Simulation summary

PBE predicts that the thulium rhodium telluride TmRhTe [F-43m] has a volume of 22.6 A^3/atom.

HSEsol predicts that the radium barium titanium selenide RaBaTi<sub>2</sub>Se<sub>6</sub> [Pmn2<sub>1</sub>] has a volume of 25.6 A^3/atom.

r2SCAN predicts that the barium lead bismuth oxide Ba<sub>2</sub>Pb<sub>2</sub>BiO<sub>8</sub> [C2/m] has a volume of 18.2 A^3/atom.

r2SCAN predicts that CrTiS2 [P21/m] has a volume of 15.5 A^3/atom.

r2SCAN+rVV10 predicts that CsCrBr<sub>2</sub>Cl [C222<sub>1</sub>] has a volume of 29.3 A^3/atom.

PBE predicts that Os9Cu [P-3m1] has a volume of 14.1 A^3/atom.

r2SCAN gives LuMnAl intermetallic [P4/nmm] a volume of 20.3 A^3/atom.

r2SCAN predicts that the rubidium osmium oxide Rb<sub>4</sub>OsO<sub>4</sub> [C2/m] has a volume of 21.5 A^3/atom.